DFT results

At the PBE+D3(BJ) level, a sheet of MoS2 (two layers, turned 180°, S over S) shows a VBM depth below vacuum of 5.7 eV.

At the PBEsol level, a free-standing 2D crystal of GeBiSbS4 (remark: doubtful: the gap is so narrow that the bands may be crossed or inverted) shows a calculated lowest direct bandgap of 0.408 eV.

At the HSE06@PBE level, a free-standing 2D crystal of molybdenum ditelluride (MoTe2) (two monolayers stacked with a 180° twist, tellurium above tellurium) shows a VBM depth below vacuum of 5.0 eV.

At the PBE+U level, strontium manganite (SrMnO3) (space group P6_3/mmc, no. 194) shows a maximum atom-resolved spin moment of 2.995 μ_B. Experimentally, SrMnO3 (cubic, Pm-3m) has an ordered moment of 2.6 μB (for Mn, 77 K).

At the PBE+D3(BJ) level, a free-standing 2D crystal of ScSbSe2Te (remark: doubtful) shows an EA of 4.0 eV.

At the PBEsol level, FeMnB2 (space group Pmc21) shows a mean atomic volume of 8 Å³/atom.

According to PBEsol, HfTiTaNbN4 (space group P2/m) (1 + 1 superlattice) has a mean atomic volume of 10 Å³/atom.

At the PBE level, In2Al2AsPSb2 (space group Pmm2) (1 + 1 superlattice) shows a mean P–neighbor distance (4 nearest neighbors) of 2.550 angstrom.

At the MACE-MPA-0 (machine-learned potential) level, HfSnGeSiO8 (space group I-4, no. 82) (1:1 superlattice) shows an E_f of -2.5 eV/atom.

According to PBE, Li2NbBiO6 (space group R-3, no. 148) (1:1 superlattice) has a CBM effective mass of 0.74 m₀.

According to PET-OMAD-S+D3(BJ) (machine-learned potential), 1T-HfSe2 (space group P-3m1) has an arithmetic mean of the Voigt and Reuss shear moduli of 32.72 GPa, an E_VRH of 78.45 GPa, a c11 of 109.7 GPa, a c12 of 22.44 GPa, a c13 of 16.12 GPa and a c33 of 71.31 GPa.

According to PBE, InBN2 (space group P3m1) has a hole effective mass mh* harmonically averaged over directions of 0.358 m₀ and a Γ-point frequency of the computational cell's topmost phonon branch of 1125 cm^-1.

At the LDA level, a free-standing 2D crystal of GeBi2SeTe3 (two monolayers stacked with a 180° twist, selenium above deeper-lying tellurium) shows a calculated Eg of 0.0 eV.

At the PBE+D3(BJ) level, a free-standing 2D crystal of cadmium(II) chloride (CdCl2) (two monolayers stacked with a 180° twist, chlorine above chlorine) shows a calculated Eg of 3.8 eV.

At the PET-OMat-S (machine-learned potential) level, AlInGa2Sb4 (space group Pm, no. 6) (1:1 superlattice) shows a K0 of 42 GPa.

At the PBE level, rock-salt lead(II) selenide shows a crystallographic density Dx of 7.906 g cm⁻³, a mean distance to the closest neighbouring atom of 3.109 angstrom, an a of 6.218 angstrom and a mean Se–neighbor distance (6 nearest neighbors) of 3.109 angstrom. In the lab, it shows a density of 8.3 g/cm³ (rock salt, 300 K) and a = 6.152 Å (rock-salt).